Calculated properties

Calculations on F_O in a-InGaZnO₄ (q = +1, μ3-fluoride, Ga–F = 1.98 Å, In–F = 2.35 and 2.36 Å) with r2SCAN (remark: a learned potential made the glass) yield an ω_max of the defect (harmonic, host fixed) of 361 cm^-1 and a Bader charge on that F atom of -0.80 e.